Calculated properties

amorphous SiO2 with 4.1 OH per nm², reaction O-H* + HfCl4 → O-HfCl3* + HCl at a full inhibitor layer of HCOOH (bound by HCOOH + OH* → CHO2* + H2O; 4.1 per nm²), less one molecule per cell,, 1.45 nm² cell / HSE06-D3(BJ)//r2SCAN+rVV10 (remark: not checked against measurements; one patch of a glass that a learned potential made; the slab has a lower form) / E_TS relative to the separated reactants -0.37 eV / E_TS − E_IS, with the adsorbed state as initial state (IS) 0.70 eV / shift of the transition-state energy by the inhibitor, inhibited less uninhibited surface, each at its best site 0.36 eV / reaction energy to the adsorbed products, relative to the separated reactants -0.72 eV / reaction energy including product desorption, relative to the separated reactants -0.34 eV
non-crystalline Al₂O₃ with 7.2 surface OH groups per square nanometer, reaction [C6H6N]* + W(CO)6 → [C6H6N]W(CO)5* + CO at a full inhibitor layer of aniline (bound by aniline + OH* → C6H6N* + H2O; 4.5 per nm²), 1.11 nm² surface unit cell / ωB97M-V//r2SCAN+rVV10 (remark: not checked against measurements; a structure isn't fully relaxed; from a constrained structure, not a true saddle; one patch of a glass that a learned potential made; the slab has a lower form) / E_TS relative to the separated reactants 4.48 eV / E_TS − E_IS, with the adsorbed state as initial state (IS) 4.89 eV
BSG (Si₃₀B₈O₇₂, B:Si = 4:15), reaction Si-O + HF → Si-F + H-O of one molecule with one Si-O bond, attack at the Si of one SiO4 unit, 1.63 Å bond taken as typical, leaving O shared by 2 Si with a bridging angle of 126° / r2SCAN+rVV10 (remark: barely checked against measurements; the glass is a bond-switching model; probably about 0.2 eV too low, to judge by coupled cluster on molecules; the highest of 2 saddles) / relative TS energy ΔE_TS (w.r.t. the gas-phase reactant and guest-free glass) 0.94 eV / barrier to reaction from the molecule's energetically most favourable state beside the bond 1.32 eV
Cu₂O(100) with bridging OH at an areal density of 5.6/nm², standing in for copper's native oxide, reaction [C4H9S]* + MoCl5 → Cl* + [C4H9S]MoCl4 at a full inhibitor layer of butanethiol (bound by BuSH + OH* → C4H9S* + H2O; 5.6 per nm²), less one molecule per cell,, 1.43 nm² surface unit cell / r2SCAN+rVV10 (remark: not checked against measurements; from a constrained structure, not a true saddle; the products lie above the transition state) / E_TS relative to the separated reactants -0.54 eV
amorphous RuO₂ film on Ru(0001) bearing 3.8 OH/nm² (model of the native oxide on Ru), reaction Ru(tmm)(CO)3 → Ru(tmm)(CO)2* + CO (Ru(tmm)(CO)3 = tricarbonyl(trimethylenemethane)ruthenium) at a full inhibitor layer of (dimethylamino)trimethylsilane (bound by SiMe3(NMe2) + H* → SiC3H9* + C2H7N; 2.5 per nm²), less one molecule per cell,, 1.57 nm² surface unit cell / r2SCAN+rVV10 (remark: not checked against measurements; from a constrained structure, not a true saddle; one patch of a glass that a learned potential made; the true top may be higher) / E_TS relative to the separated reactants 0.35 eV / E_TS − E_IS, with the adsorbed state as initial state (IS) 1.06 eV / shift of the transition-state energy by the inhibitor, inhibited less uninhibited surface, each at its best site 0.03 eV
NH₂/NH-terminated amorphous Si₃N₄ (4.3 NH₂/nm², 4.3 NH/nm²), reaction Ru(tmm)(CO)3 → Ru(tmm)(CO)2* + CO (Ru(tmm)(CO)3 = tricarbonyl(trimethylenemethane)ruthenium) at a full inhibitor layer of 2,2,6,6-tetramethyl-3,5-heptanedione (enol) (bound by Hthd + NH2* → C11H19O2* + NH3; 1.7 per nm²), less one molecule per cell,, 1.16 nm² surface unit cell / ωB97M-V//r2SCAN+rVV10 (remark: not checked against measurements; its edge-sharing tetrahedra may be unusually reactive; one patch of a glass that a learned potential made; the reference layer relaxed to a lower form; the slab has a lower form) / E_TS relative to the separated reactants 0.82 eV / E_TS − E_IS, with the adsorbed state as initial state (IS) 1.71 eV / shift of the transition-state energy by the inhibitor, inhibited less uninhibited surface, each at its best site -0.03 eV / reaction energy to the adsorbed products, relative to the separated reactants 0.13 eV / reaction energy including product desorption, relative to the separated reactants 0.42 eV
AlN(0001) with a mixed 3:1 NH₂:NH₃ termination, one group on every top Al atom, reaction N-H* + MoO2Br2 → N-MoOBr2(OH)*, 1.00 nm² surface unit cell / rev-vdW-DF2//r2SCAN+rVV10 (remark: r2SCAN+rVV10 missed its lab check on barriers; a lower path may exist; a proton moves first, over the path's highest saddle; other bonds change too; the polar slab has an unscreened field) / transition-state energy (relative to the separated reactants, after a proton's move) -0.42 eV
non-crystalline HfO₂ with 6.7 surface OH groups per square nanometer, reaction O-[C3H9Si]* + Ru(EtCp)2 → O-Ru(EtCp)* + [C3H9Si]EtCp (Ru(EtCp)2 = bis(ethylcyclopentadienyl)ruthenium) at a full inhibitor layer of (dimethylamino)trimethylsilane (bound by SiMe3(NMe2) + H* → SiC3H9* + C2H7N; 2.5 per nm²), 1.19 nm² surface unit cell / HSE06-D3(BJ)//r2SCAN+rVV10 (remark: not checked against measurements; from a constrained structure, not a true saddle; one patch of a glass that a learned potential made) / E_TS relative to the separated reactants 4.34 eV / E_TS − E_IS, with the adsorbed state as initial state (IS) 5.35 eV
amorphous Ta2O5 with 4.7 OH per nm², reaction O-H* + MoO2Cl2 → O-MoO2Cl* + HCl at a full inhibitor layer of bis(dimethylamino)dimethylsilane (bound by SiMe2(NMe2)2 + H* → SiC4H12N* + C2H7N; 3.1 per nm²), 1.27 nm² cell / optB88-vdW//r2SCAN+rVV10 (remark: not checked against measurements; an unconfirmed saddle; one patch of a glass that a learned potential made; the slab has a lower form) / E_TS relative to the separated reactants 0.53 eV / E_TS − E_IS, with the adsorbed state as initial state (IS) 1.45 eV / shift of the transition-state energy by the inhibitor, inhibited less uninhibited surface, each at its best site 1.78 eV
clean Co(0001), reaction [C2H5O]* + HfCl4 → Cl* + [C2H5O]HfCl3 at a full inhibitor layer of ethanol (bound by EtOH → C2H5O* + ½ H2; 5.4 per nm²), less one molecule per cell,, 1.47 nm² surface unit cell / optB88-vdW//r2SCAN+rVV10 (remark: not checked against measurements; the reference layer relaxed to a lower form; the top may be a constrained point on the way into the layer) / E_TS relative to the separated reactants -0.08 eV
clean W(110), reaction HfCp(NMe2)3 → Hf(C5H5)(NMe2)2* + NMe2* (HfCp(NMe2)3 = (cyclopentadienyl)tris(dimethylamido)hafnium) at a full inhibitor layer of HCOOH (bound by HCOOH → CHO2* + ½ H2; 7.4 per nm²), 1.48 nm² surface unit cell / rev-vdW-DF2//r2SCAN+rVV10 (remark: not checked against measurements; from a constrained structure, not a true saddle; the inhibitors move aside, over an unknown barrier) / E_TS relative to the separated reactants 4.12 eV / E_TS − E_IS, with the adsorbed state as initial state (IS) 4.82 eV / shift of the transition-state energy by the inhibitor, inhibited less uninhibited surface, each at its best site 6.50 eV
clean Pt(111), reaction [C2H3O2]* + MoCl5 → Cl* + [C2H3O2]MoCl4* at a full inhibitor layer of acetic acid (bound by AcOH → C2H3O2* + ½ H2; 7.2 per nm²), 1.67 nm² surface unit cell / r2SCAN+rVV10 (remark: not checked against measurements; an unconfirmed saddle) / E_TS relative to the separated reactants 1.41 eV